First-principles data

HfNi4Cu in R3m by r2SCAN, from the Fermi surface -> average plasma frequency 3.00 eV
LiTiTa$_3$N$_5$ in Pmm2, orthorhombic by r2SCAN, from the Fermi surface -> average plasma frequency 2.63 eV